{"compound": "thermal ALD of NbSi2 on Si-terminated NbSi2(10-12) from Nb(CH3O)5, then SiHCl3, then H2", "system": "doses: 10 Pa for 2 s then 100 Pa for 10 s then 100 Pa for 10 s, with 5 s purges", "method": "a mean-field microkinetic model on rev-vdW-DF2 (worse than guessing on published processes)", "remark": "this model missed its lab check; growth from the precursor alone may be false; the model has no sink for the precursor's carbon, so any that stays limits growth; some by-products' volatility is assumed; saturation is unsure, as dense layers rebuild the surface; no growth of NbSi2, with solid C favoured; that may be false, as this functional puts deposition too far uphill", "net Nb growth per cycle (100 °C) [atoms/nm²]": 0.00, "net Si growth per cycle (100 °C) [atoms/nm²]": 0.00, "net Nb growth per cycle (200 °C) [atoms/nm²]": 0.00, "net Si growth per cycle (200 °C) [atoms/nm²]": 0.00}